Calculated properties

one-shot HSE06 on r²SCAN+rVV10 orbitals and geometries run on unsupported 4-cation-layer (010) slab cleaved from ferroelectric o-ZrO2 (Pca21), polar axis c, with 2 × (O replaced by 2 F) on each face per 27 Å² cell (remark: not checked against measurements; it may have no barrier to the lower form; only metastable; the k-mesh can miss a band edge) finished: ionisation energy (face with the higher vacuum level) = 10.40 eV, ionisation energy (face with the lower vacuum level) = 8.64 eV, electron affinity (face with the higher vacuum level) = 4.87 eV, electron affinity (face with the lower vacuum level) = 3.11 eV, calculated band gap (counting any surface states) = 5.53 eV
one-shot HSE06 on r²SCAN+rVV10 orbitals and geometries run on substrate-free HfO2 film 8 cation layers thick, cut parallel to the (011) plane of the monoclinic P21/c crystal, with 1 × (O replaced by 2 F) on each face per 37 Å² cell (remark: not checked against measurements; the k-mesh can miss a band edge) finished: ionisation energy (mean of both faces) = 9.03 eV, electron affinity (mean of both faces) = 3.17 eV, calculated band gap (counting any surface states) = 5.86 eV
r²SCAN+rVV10 run on unsupported 6-cation-layer (100) slab cleaved from ferroelectric o-Hf0.5Zr0.5O2 (Pca21), polar axis c, Hf and Zr in alternate planes, with 2 × (O replaced by 2 F) on each face per 26 Å² cell (remark: the same calculation in HSE06 missed its lab check; the k-mesh can miss a band edge) finished: ionisation energy (from the bulk band edge, polarization's positive face) = 9.35 eV, ionisation energy (from the bulk band edge, polarization's negative face) = 9.47 eV